Computed values

Calculations on orthorhombic NaCdHBr2 [Pmmm] with PBEsol+D3(BJ) yield a conduction-band effective mass of 0.35 m_e.
Calculations on α-PbO2-type titanium dioxide (+1% equibiaxial strain in (100)) with DFT (LDA) (remark: doubtful) yield a conduction-band effective mass of 1.82 m_e. As measured, unstrained TiO2 (anatase, I41/amd) has an electron mass of 1 m_e (approximate).
With DFT-PBE, we obtain for ZrTi3O8 [C222] (+1.5% uniaxial strain along [010], other dimensions held) a conduction-band effective mass of 0.71 m_e.
With DFT (LDA), we obtain for trigonal lanthanum scandate [P3m1] a conduction-band effective mass of 1.01 m_e.
Calculations on trigonal Ca2Mg4AsBi3 [P3m1] with DFT-PBEsol yield a conduction-band effective mass of 0.06 m_e.
With DFT-PBEsol, we obtain for orthorhombic Rb2Se3 [Cmc21] (uniaxial strain ∥ [010]: -1.5%) a conduction-band effective mass of 0.49 m_e.
Calculations on orthorhombic zinc silicon nitride [Pna21] with PBE+D3(BJ) yield a conduction-band effective mass of 0.34 m_e.
With PBE+D3(BJ), we obtain for monoclinic LiAg7O4 [C2/m] a conduction-band effective mass of 1.30 m_e.
Calculations on orthorhombic barium orthosilicate (under an applied pressure of 1.5 GPa) with r2SCAN+D3(BJ) yield a conduction-band effective mass of 0.67 m_e.
With rev-vdW-DF2, we obtain for orthorhombic Ga3AlB2N6 [Amm2] a conduction-band effective mass of 0.34 m_e.
Calculations on chalcopyrite BeGeAs2 with DFT-r2SCAN yield a conduction-band effective mass of 0.32 m_e.
With DFT-PBE, we obtain for orthorhombic InAl3P2As2 [Pmm2] (+3% equibiaxial strain in (010)) a conduction-band effective mass of 0.11 m_e.
With rSCAN, we obtain for hexagonal Ge3Sn3N8 [P-6] a conduction-band effective mass of 0.18 m_e.
With DFT-PBE, we obtain for rhombohedral AlBN2 [R3m] (+2% equibiaxial strain in (0001)) a conduction-band effective mass of 0.43 m_e.
With r2SCAN+rVV10, we obtain for 2H-YCuO2 [P63/mmc] (at 12 GPa) a conduction-band effective mass of 0.76 m_e.
With DFT-PBEsol, we obtain for AgSeVO5 [Pbcm] (+1.5% biaxial strain in the (100) plane, other dimensions held) (remark: doubtful) a conduction-band effective mass of 0.88 m_e.
Calculations on delafossite AgTaN2 [R-3m] (+1% biaxial strain in the (11-20) plane) with DFT-PBE yield a conduction-band effective mass of 0.34 m_e.
With DFT-r2SCAN, we obtain for PbCdSe2 [R-3m] (-1.5% biaxial strain in the (0001) plane) a conduction-band effective mass of 0.19 m_e.
Calculations on cubic KAgSnF6 [F-43m] with PBE+D3(BJ) yield a conduction-band effective mass of 0.52 m_e.
Calculations on orthorhombic TiSi3O8 [Cmmm] (in the SnSi3O8 lattice) with DFT-PBEsol (remark: doubtful) yield a conduction-band effective mass of 1.94 m_e.
Calculations on rhombohedral InGaSSe [R3m] with r2SCAN+rVV10 yield a conduction-band effective mass of 0.15 m_e.
With DFT-r2SCAN, we obtain for orthorhombic GePb2O6 [C222] a conduction-band effective mass of 0.35 m_e.
Calculations on CuCrO2 [C2/m] (+1.6% uniaxial strain along [001]) with DFT-r2SCAN yield a conduction-band effective mass of 0.84 m_e.
Calculations on orthorhombic BaSrSnTiO6 [Pmmm] (uniaxially strained by +1.5% along [001], zero transverse strain) with DFT-PBEsol yield a conduction-band effective mass of 0.39 m_e.
Calculations on orthorhombic SnSi4C5 [Imm2] with mBJ yield a conduction-band effective mass of 0.33 m_e.
Calculations on TaSbO5 [I4mm] with LAK yield a conduction-band effective mass of 0.86 m_e.
Calculations on tetragonal BaCaHf2O6 [P4/mmm] with DFT-r2SCAN yield a conduction-band effective mass of 0.50 m_e.
With DFT-PBEsol, we obtain for Al4Sb3As [P-43m] a conduction-band effective mass of 0.17 m_e.
With DFT-PBEsol, we obtain for orthorhombic Sr2ScNbO6 [Amm2] a conduction-band effective mass of 1.11 m_e.
With DFT (LDA), we obtain for trigonal CdZnTe2 [P3m1] a conduction-band effective mass of 0.07 m_e.
With DFT (LDA), we obtain for trigonal Zn3SSeTe [P3m1] (+1.5% equibiaxial strain in (0001)) (remark: doubtful: the gap is so narrow that the bands may be inverted) a conduction-band effective mass of 0.06 m_e.
Calculations on monoclinic Sn3GeO8 [C2/m] with DFT-PBEsol yield a conduction-band effective mass of 0.18 m_e.